DFT results

We ran PBEsol (partly with r2SCAN force constants) + T-matrix and Boltzmann transport on an interstitial B atom in 3C-silicon carbide (F-43m) (net charge +1 per defect, number density 1 x 10^20/cm^3, scattering by free charge carriers excluded) (remark: the same calculation in r2SCAN missed its lab check on dopants that give free carriers; the defect's scattering is probably a little low; from a small supercell, whose images affect the defect strongly) and found that its mean phonon relaxation rate due to defect scattering at 2 THz is 0.095 ns⁻¹, its mean phonon relaxation rate due to defect scattering at 3 THz is 0.55 ns⁻¹, its mean phonon relaxation rate due to defect scattering at 4 THz is 2.1 ns⁻¹, its mean phonon relaxation rate due to defect scattering at 6 THz is 25 ns⁻¹, its mean phonon relaxation rate due to defect scattering at 8 THz is 100 ns⁻¹ and its mean phonon relaxation rate due to defect scattering at 12 THz is 120 ns⁻¹.